a hexagonal Laves phase zirconium dialuminide(11-20) slab was studied in r²SCAN, where its workfunction equals 4.3 eV.